Simulation summary

Q: What does LDA give for ZrO2:Lu,Ta (3.12 and 3.12 cat%, respectively) in the monoclinic P21/c phase (stress-free, one quasi-random Zr30LuTaO64 cell) (remark: not checked against measurements)?
A: The orientationally averaged ε_∞ is 5.31.